1. C₂₆H₂₈O₂S₄ (P1̄): r2SCAN+rVV10 distance to the next valence band 1.17 eV
2. C6H10N3O6PZn (P-1): r2SCAN+rVV10 distance to the next valence band 0.03 eV
3. Pm2GeCl2 (R-3m): r2SCAN+rVV10 distance to the next valence band 0.00 eV
4. K₃ScF₆ (P2₁/c): DFT-r2SCAN distance to the next valence band 0.00 eV
5. Ag2TeSeS2 (Cmc21): r2SCAN+rVV10 distance to the next valence band 0.00 eV
6. PrLuO₃ perovskite: DFT-r2SCAN distance to the next valence band 0.00 eV
7. C₁₆H₂₈N₁₀O₁₀Zn (P1̄): r2SCAN+rVV10 distance to the next valence band 0.42 eV
8. AlSCl (C2/m): r2SCAN+rVV10 distance to the next valence band 0.25 eV
9. Fr₂P₃ (Fmmm): r2SCAN+rVV10 distance to the next valence band 0.38 eV
10. HgAsP (R3m): r2SCAN+rVV10 distance to the next valence band 1.02 eV
11. CuAsS2 (Pna21): DFT-r2SCAN distance to the next valence band 0.00 eV
12. Ga₂(HPO₃)₃·4H₂O (P2₁): DFT-r2SCAN distance to the next valence band 0.00 eV
13. SrBe₃O₄ (P6̄2c): DFT-r2SCAN distance to the next valence band 0.00 eV
14. KLiSrBr₄ (P2₁/m): r2SCAN+rVV10 distance to the next valence band 0.03 eV
15. C₆H₃ClF₅N (P1̄): r2SCAN+rVV10 distance to the next valence band 0.00 eV
16. RbGa₃ (I4̄m2): DFT-r2SCAN distance to the next valence band 0.39 eV